Computed values

Compound	Space group	Case	Functional	Remark	Result	lab value
Ta4NbMo2	Cmmm, No. 65	-	DFT-PBEsol	-	K_0 217 GPa	-
Sc2Ni6Si(001)	C2/m, No. 12	10.7 Å film	hybrid DFT (HSE06)	-	electron work function 4.39 eV	-
Ru2PtCoAl4	P4/mmm	-	PBEsol+SOC	-	DOS near E_F (about ±0.4 eV) 0.458 states/eV per atom	-
GeBi2Te4	I-4m2	-	SCAN	doubtful: it includes the strain energy of another functional's geometry	ΔE_f 0.00 eV/atom	GeBi2Te4 (R-3m): formation enthalpy -149.8 kJ/mol (298 K, EMF)
SrCaAg2As2	P-3m1, No. 164	neutral arsenic self-interstitial (As_i), 24-atom cell	LMBJ	-	computed max. energy gap near E_F 0.401 eV; computed ε(lowest unoccupied) − ε(highest occupied) 0.000 eV	-
Al4As3Sb	I-42m, No. 121	arsenic-site sulfur (S_As) (site 1 of 2), 1 in 15	rSCAN	doubtful: it includes the strain energy of another functional's geometry	substitutional energy 0.54 eV	-
Ag2GaGeTe4	I-4, No. 82	gallium-site zinc (Zn_Ga), 1 in 4	DFT-PBEsol	-	substitutional energy -0.32 eV	-
Y2AgCu4Ga3	P-4m2, No. 115	neutral antisite gallium on the yttrium sublattice (Ga_Y), 30-atom cell, from the pure elements	BEEF-vdW	doubtful: it includes the strain energy of another functional's geometry	ΔE_f 2.74 eV	-
La8GeSe4S3	R-3m	Br substituting for Se (site 2 of 2), 25% Br	PBEsol+D3(BJ)	-	DOS near E_F (about ±0.4 eV) 0.496 states/eV per atom	-
InGa2N2As	Imm2, No. 44	-	PET-OMat-S (machine-learned potential)	without LO-TO splitting	ω_max(Γ) 515 cm⁻¹	-
Y2Hf2Ir3(10-11)	R-3m, No. 166	7.8 Å film	HISS	-	computed bandgap energy 0.00 eV	-
Sn3PtS8	P2/m, No. 10	-	SevenNet-l3i5+D3(BJ) (machine-learned potential)	-	cell volume per atom 21.3 Å3/atom	-
PtZn7	Fm-3m, No. 225	platinum-site gold (Au_Pt), 1 in 4	DFT (r2SCAN)	-	lattice constant a 7.676 Å; average nearest-neighbor distance at the 12-coordinate dopant site 2.742 Å; atomic volume change ΔΩ/Ω_0 1.067 %	-
B-type scandium oxide	C2/m, No. 12	scandium-site cadmium (Cd_Sc) (site 2 of 3), 1 in 18	hybrid DFT (HSE06)	-	computed max. energy gap near E_F 4.394 eV; computed ε(lowest unoccupied) − ε(highest occupied) 0.363 eV; total magnetic moment per cell 1 μ_B; largest on-site spin moment 0.283 μ_B	undoped Sc2O3 (cubic, Ia-3): band gap 6.0 eV
Mg3HgSSe3	Pm, No. 6	-	DFT-PBEsol	-	cell volume per atom 25.9 Å3/atom	-
Ca2Pd2Bi	C2/c, No. 15	-	DFT (r2SCAN)	-	computed bandgap energy 0.00 eV	-
Pt4Se5STe2	P1, No. 1	-	BEEF-vdW	doubtful: it includes the strain energy of another functional's geometry	ΔE_f -0.30 eV/atom	-
Cs3TeO4F	P-43m, No. 215	neutral fluorine self-interstitial (F_i), 36-atom cell	DD-RSH-CAM	-	computed max. energy gap near E_F 6.981 eV; computed ε(lowest unoccupied) − ε(highest occupied) 6.981 eV; total magnetic moment per cell 1 μ_B; largest on-site spin moment 0.784 μ_B	-
Ag2CdSiS4	Pmn21, No. 31	cadmium-site zinc (Zn_Cd), 1 in 4	SCAN+rVV10	doubtful: it includes the strain energy of another functional's geometry	substitutional energy -0.20 eV	-
KH3Cu2P2O8F2	C2/m, No. 12	neutral fluorine self-interstitial (F_i), 36-atom cell, from the pure elements	hybrid DFT (HSE06)	doubtful: it includes the strain energy of another functional's geometry	ΔE_f 0.70 eV	-
MgPtSn	P-62m, No. 189	-	PET-OMat-S (machine-learned potential)	-	ΔE_f -0.62 eV/atom	-
AgGa6	P4/mmm, No. 123	-	hybrid DFT (HSE06)	-	DOS near E_F (about ±0.4 eV) 0.324 states/eV per atom	-
SrCaNI	R-3m	(11-20) surface, 9.6 Å film	hybrid DFT (HSE06)	-	VBM depth below vacuum 3.82 eV	-
Mg4AuZn3(10-10)	R-3m, No. 166	5.3 Å film	hybrid DFT (HSE06)	-	electron work function 3.77 eV	-
RbNbCl6	R-3, No. 148	-	hybrid DFT (HSE06)	-	lattice constant a 9.863 Å; cell length c 8.702 Å; density 2.657 g/cm³; ⟨d_NN⟩ 2.501 Å; shortest interatomic distance d_min 2.352 Å	-
Ti3VPdSi3	Pm, No. 6	neutral palladium monovacancy (v_Pd), 32-atom cell, from the pure elements	DFT (r2SCAN)	-	ΔE_f 1.74 eV	-
KO3I	P21/m, No. 11	-	WC	-	computed bandgap energy 3.01 eV	KO3I (P1): optical gap 4.02 eV (single crystal, 298 K, optical absorption edge)
aluminum chloride (AlCl3)	R-3, No. 148	freestanding sheet, 1 layer	rVV10	-	effective mass of electrons 1.46 m0	-
Zn3CdGe4N8	P1	-	vdW-DF-C09	-	effective mass of electrons 0.17 m0	-
D019 Mn3Ga	P63/mmc	V substituting for Ga, 1 in 6	PBEsol+DMFT	not the ground state	maximum dynamically screened moment of a d shell in the paramagnetic state 3.339 μ_B; maximum short-time (τ = 0) d-shell moment 3.543 μ_B	-
Hf3RhCo2(110)	P4/mmm, No. 123	8.9 Å film	DFT (r2SCAN)	-	net magnetic moment μ 0.20 Bohr magnetons per atom	-
LiAg3Hg2Si2Se8	P1	-	DFT (r2SCAN)	doubtful: it includes the strain energy of another functional's geometry	ΔE_f -0.45 eV/atom	-